Calculated properties

- LaMnFeSi2 [I-4m2, #119]: HSE06 calculated band gap Eg 0.00 eV
- K5OBrCl2 [Immm]: r2SCAN with spin–orbit coupling r²SCAN bandgap including SOC 1.58 eV
- CaC18 [P-62m]: r2SCAN+rVV10 calculated density 2.41 g/cm3
- KGdGeS4 [P21]: r2SCAN+rVV10 average spin moment ms per Gd site including the moments it induces 7 Bohr magnetons
- AgSbAsO6 [C2/c]: r2SCAN shifted to the HSE06 gap index of refraction for b-polarized light (589 nm) 2.43, index of refraction at 589 nm for light polarized 43° from the c-axis 2.65, principal refractive index at 589 nm (45° from a) 5.35
- Ga4Al3 [C2/m]: r²SCAN shortest Ga–Ga distance 2.58 Å, minimum Ga–Al interatomic distance 2.71 Å
- ScMg2Sn [P4/mmm, #123]: r²SCAN ħω_p (intraband, unscreened) 4.61 eV, minimum Drude plasma frequency over polarization directions 4.32 eV, lowest plasmon frequency 13.30 eV, fraction of incident sunlight absorbed by an opaque specimen 45 %, visible light transmission (VLT) through a 10 nm film 22 %, hyperbolic spectral bandwidth Δ(ħω) 0.00 eV
- CsEr3Se5 [Pnma, #62]: r2SCAN+rVV10 Cs 5p orbital occupancy per atom 6.0, normalized first moment of the occupied Cs 5p projected density of states about the VBM -8.05 eV, Er 5d orbital occupancy per atom 1.8, Se 4p orbital occupancy per atom 4.7, normalized first moment of the occupied Se 4p projected density of states about the VBM -1.78 eV
- Fe3PtP4 [Pm]: r²SCAN magnetization M 0.06 Bohr magnetons per atom
- Tl2U2HfTe6 [C2/m]: r2SCAN+rVV10 Tl-6s N(EF) per eV per Tl atom 0.00, Tl-6p N(EF) per eV per Tl atom 0.005, U-6d N(EF) per eV per U atom 0.048, U-5f N(EF) per eV per U atom 0.11, Hf-5d N(EF) per eV per Hf atom 0.062, Te-5s N(EF) per eV per Te atom 0.00
- La6P2Se3S [C2/m, #12]: r2SCAN+rVV10 (remark: metallic, and in good metals electrons carry most of the heat) Pugh ratio (K/G) 1.82, compressional wave velocity 4.80 km/s, transverse acoustic velocity 2.70 km/s, average sound speed v_avg 3.01 km/s, ΘD 297 K, minimum lattice thermal conductivity κ_min 0.62 W m-1 K-1
- Cu2(HF)2(HF2)F2 [C2/c, #15]: r2SCAN+U mean Bader charge on copper atoms 1.16 e, mean Bader charge on hydrogen atoms 0.75 e, mean Bader charge on fluorine atoms -0.76 e